cubic calcium titanate | PBEsol | maximum phonon frequency at Γ (simulation cell): 885.5 cm-1
hafnium disulfide, Cl-on-S substitution (Cl_S) in a sheet, 1-in-24 replacement | HSE06 (remark: doubtful) | E_vac − E_VBM: 4.93 eV
SiGeCO6 (space group P2, No. 3) | MACE-MPA-0 (machine-learned potential) | maximum phonon frequency at Γ (simulation cell): 1187 cm-1
PtNi3 (space group C2/m, No. 12) | PBE | D(E) averaged from about 0.2 eV below to about 0.2 eV above E_F: 1.571 states/eV per atom | degree of spin polarisation around E_F: -72.77 % | largest atomic spin magnetic moment: 0.741 μB